Simulation summary

At the HSE06 level, NaTaW3O12 in #15 shows an enthalpy of formation of -2.30 eV/atom. According to PBEsol, NbAs (niobium monoarsenide) in #59 has a G-modulus of 99 GPa and a Young's modulus E of 250 GPa. At the r2SCAN+U level, PdTi11O24 in #3 shows a G-modulus of 99 GPa and a Young's modulus E of 259 GPa. At the r²SCAN level, a neutral O-site vacancy (VO) in Ba7Zr8O24 in #221 (oxygen-rich environment) shows a formation energy E_f of 0.05 eV. According to r2SCAN+rVV10, Ga2GeSe4 in P21 has a crystallographic density Dx of 4.84 g/cc, an energy above the convex hull of competing phases of 48 meV atom⁻¹ and a crystal binding energy relative to isolated atoms of 3.49 eV/atom. At the BEEF-vdW, on RPBE's structures level, the (10-11) surface of Ni4Al3Si in R3 (slab: large) shows a Cl adsorption energy (BEEF-vdW) of -1.57 eV, a BEEF-vdW adsorption energy of OH of -1.08 eV and a ΔE_Cl* − ΔE_OH* (BEEF-vdW) of -0.49 eV. According to r²SCAN, Mg2GeS4 in #227 has an enthalpy of formation of -1.06 eV/atom. At the r2SCAN+rVV10 level, K5LiIn2NHS5 in Cc shows a calculated bandgap energy of 2.43 eV. According to PBEsol, TaMo13As in #129 has a B0 of 243 GPa. At the HSEsol level, InAl3N4 in #31 shows an enthalpy of formation of -1.19 eV/atom. At the r²SCAN level, Ga2TaSbO8 in #44 shows a crystallographic density Dx of 7.27 g/cc, an energy above the convex hull of competing phases of 17 meV atom⁻¹ and a crystal binding energy relative to isolated atoms of 5.43 eV/atom. At the r2SCAN+U level, Ca3Cr2Si3O12 in #230 shows a magnetic moment of 0.00 μB/atom. At the r2SCAN+rVV10 level, the (011) surface of TlInBr3 in P21/c shows a CBM depth below vacuum (semi-local functional) of 3.38 eV and an ionisation energy I at the semilocal level of 6.45 eV. According to HSEsol, ZnBeSe2 in #31 has a magnetic moment of 0.00 μB/atom. According to r²SCAN, Zr2MnGe2 in P4/mbm (remark: the magnetic order is undecided) has a magnetic moment of 0.56 μB/atom. At the r²SCAN level, Zr4Mn3Fe2Ni2Ru in Amm2 shows a B0 of 123 GPa. According to r2SCAN+rVV10, KLiTlMgSbSe4 in #160 has a crystallographic density Dx of 4.95 g/cc, an energy above the convex hull of competing phases of 29 meV atom⁻¹ and a crystal binding energy relative to isolated atoms of 3.23 eV/atom. According to r²SCAN, LaIrSi3(112) in #107 has a specific surface energy of 1.38 J/m^2. At the r²SCAN level, ZrAu2 in #139 shows an enthalpy of formation of -0.64 eV/atom. According to HSE06, samarium digermanate pyrochlore (remark: 4f levels left out) has a calculated minimum direct band gap of 4.84 eV. According to r²SCAN, Sc6Ta2C7(11-1) in #12 has a specific surface energy of 1.35 J/m^2. At the r²SCAN level, Ni2B (dinickel boride) in #225 shows a magnetic moment of 0.00 μB/atom. According to r²SCAN, Cs2PdI4 in #123 has a r2SCAN electronic dielectric constant of 3.29. According to r²SCAN, AlSF in #131 has an enthalpy of formation of -2.38 eV/atom.